Computed values

| formula | space group | functional | remark | energy relative to the R3m structure [meV/atom] |
|---|---|---|---|---|
| SiC | P63/mmc | DFT (LDA) | doubtful: it includes the strain energy of another functional's geometry | 729.0 |